r2SCAN+rVV10 predicts that F-adsorbed NiSi(010) (28.3 atoms/nm² on the bare surface, Pnma setting with b shortest) (lateral cell area of 1.13 nm²) (remark: a rebuilt layer, which a real surface needn't reach; from a provisional projection; the starting surface has a lower form) has a mean F-Si ICOHP for added F bonded to 1 Si of -8.99 eV and a mean F-Si bond order (ICOBI) for added F bonded to 1 Si of 0.68.